DFT results

When vanadium (V, which isn't a vacancy) on Hf's site in monoclinic HfO2 [P21/c] (charge -1, spin 1, about C1 symmetry, nucleus: Hf with 7 O at 2.07 to 2.26 Å, 3.39 Å from the atom with the most spin, mean of 2 alike) is calculated with r2SCAN on HSE06 geometries (remark: hardly checked against measurements for such a metal; the isotropic part lacks core polarization), the isotropic ¹⁷⁷Hf hyperfine coupling a is 3.65 MHz and the axial ¹⁷⁷Hf hyperfine coupling b (A∥ = a + 2b) is 0.16 MHz.